Simulation summary

When TiNb2B4 in Immm is calculated with GGA-PBE, the atomic volume is 10.2 Å³/atom.